Computed values

Ag3 P11 (Cm, monoclinic), S substitutional on P (SP), 2a position with (x, y, z) = (0.81, 0, 0.04) by r2SCAN with HSE06 band edges → number of unpaired spins in charge state +1 0.00, number of unpaired spins in charge state 0 1, number of unpaired spins in charge state -1 0.00